{"compound": "In3GaP4", "space_group": "P-43m", "method": "PBEsol+D3(BJ)", "remark": "doubtful: it includes the strain energy of another functional's geometry", "mixing energy relative to InP and GaP in the F-43m structure [meV/atom]": 11.69}